First-principles data

hybrid DFT (HSE06) run on Nb2CSi (space group P63/mmc), (11-20) surface plane, 4.8 Å thick film finished: workfunction = 4.04 eV
DFT (r2SCAN) run on MgSc5Ir4 (space group P4/mmm), (101) surface plane, 12.3 Å thick film finished: workfunction = 3.71 eV
HISS run on Ba4Sr2Ca3 (space group C2/m), (010) surface, 4.7 Å film finished: workfunction = 2.40 eV
hybrid DFT (HSE06) run on TiTaNb2N4 (space group P4mm), (110) surface plane, 6.5 Å thick film finished: workfunction = 2.63 eV
DFT-PBEsol run on Sc5Ir4Pd (space group P4/mmm), (110) surface plane, 4.5 Å thick film finished: workfunction = 3.82 eV
hybrid DFT (HSE06) run on WN2 (space group P6422), (11-20) surface, 6.8 Å film finished: workfunction = 5.42 eV
rVV10 run on Mn2Ga2Se5 (space group P-3m1), two-dimensional crystal, 2-layer-thick film (remark: not the ground state) finished: workfunction = 4.24 eV
DFT (r2SCAN) run on Ni3AgSn2Sb (space group Cm), (010) surface plane, 8.2 Å thick film finished: workfunction = 4.60 eV
r2SCAN+SOC run on Y4Ru2Ag (space group R-3m), (0001) surface plane, 7.7 Å thick film finished: workfunction = 2.62 eV
DFT (r2SCAN) run on La3In2Ga (space group P-3m1), (10-10) surface, 9.4 Å film finished: workfunction = 3.04 eV
r2SCAN+SOC run on HfCu2Al (space group P63/mmc), (10-10) surface plane, 10.8 Å thick film finished: workfunction = 3.87 eV
DFT (LDA) run on TaRhSi (space group Pnma), (001) surface, 10.9 Å film finished: workfunction = 4.47 eV
DFT-PBEsol run on TaRu2 (space group I41/amd), (001) surface, 18.0 Å film finished: workfunction = 4.93 eV
SCAN run on CaAs2 (space group P21/m), (010) surface plane, 7.5 Å thick film finished: workfunction = 4.02 eV
HISS run on Hf3RhPd2Al3, slab cut parallel to the (10-10) plane, approximately 12 Å thick, indexed in the ordered unit cell, with Li on the outermost Pd sites finished: workfunction = 3.62 eV
DFT-PBEsol run on ScAu8Ga2 (space group C2/m), (001) surface plane, 6.5 Å thick film finished: workfunction = 4.53 eV
HISS run on titanium monotelluride (TiTe) (space group P4/nmm), two-dimensional crystal, 4-layer-thick film finished: workfunction = 3.95 eV
DFT-PBEsol run on Hf2TiC2 (space group C2/m), (001) surface plane, 17.6 Å thick film finished: workfunction = 2.95 eV
mBEEF run on Ta3Mo (space group P21/m), (100) surface plane, 10.6 Å thick film finished: workfunction = 3.92 eV
hybrid DFT (HSE06) run on Zr4Ru (space group I4/m), (110) surface, 11.0 Å film finished: workfunction = 3.60 eV
HLE16 run on MgTaRuIr (space group F-43m), (110) surface plane, 19.8 Å thick film finished: workfunction = 4.70 eV
BEEF-vdW run on Sc4Pt2Ag (space group R-3m), (10-11) surface plane, 11.8 Å thick film finished: workfunction = 3.34 eV
r2SCAN+SOC run on AuAgCuIn3 (space group C2/m), (110) surface plane, 14.1 Å thick film finished: workfunction = 4.23 eV
DFT-PBEsol run on LaRhP (space group P63/mmc), (11-20) surface plane, 8.2 Å thick film finished: workfunction = 3.64 eV
hybrid DFT (HSE06) run on LaIrSn3 (space group I4mm), (100) surface plane, 7.1 Å thick film (remark: doubtful) finished: workfunction = 4.18 eV
hybrid DFT (HSE06) run on TiZnBi (space group I4/mmm), (001) surface plane, 13.7 Å thick film finished: workfunction = 4.09 eV
DFT (r2SCAN) run on Ca3PdIn3Sn2 (space group P-62m), (10-10) surface plane, 13.1 Å thick film finished: workfunction = 3.46 eV
BEEF-vdW run on NbW8 (space group I4/mmm), (100) surface, 19.0 Å film finished: workfunction = 4.58 eV
DFT-PBEsol run on Ca2AgN (space group Cmcm), (001) surface plane, 14.6 Å thick film finished: workfunction = 2.93 eV
TASK run on WCr8 (space group I4/mmm), (110) surface plane, 6.1 Å thick film finished: workfunction = 4.47 eV
r2SCAN+rVV10 run on V5Cr (space group Cmmm), (100) surface, 6.2 Å film finished: workfunction = 4.90 eV
DFT-PBEsol run on Cs2BiF6 (space group P-3m1), (10-10) surface, 16.8 Å film finished: workfunction = 5.15 eV